{"compound": "Na2PtH6", "space_group": "Fm-3m, No. 225", "method": "GGA-PBE", "calculated band gap Eg [eV]": 3.61}